At the HSEsol level, CuGa<sub>4</sub>AlO<sub>8</sub> (space group F-43m) shows a D(E) averaged from about 0.4 eV below to about 0.4 eV above E<sub>F</sub> of 0.034 states/eV per atom.
According to DFT (LDA), a substitutional bismuth impurity at the vanadium site in V<sub>3</sub>Co (space group Pm-3n) (site fraction 1/24) (remark: doubtful: the average over energy may be far from the value at the Fermi level itself, and can even change the other way) has a D(E) averaged from about 0.4 eV below to about 0.4 eV above E<sub>F</sub> of 1.105 states/eV per atom.